Calculated properties

Q: What does PBEsol give for Co diffusion along the Σ19 (331)[1-10] symmetric tilt grain boundary in fcc Cu (remark: the same calculation in r2SCAN missed its lab check)?
A: The energy difference between substitutional Co and the most stable state of Co there is 0.00 eV, the relative stability of the Co_Cu–V_Cu pair (energy above the most stable Co state there) is 0.90 eV and the interstitial or interstitialcy Co defect energy, with the most stable Co state there as zero is 0.83 eV.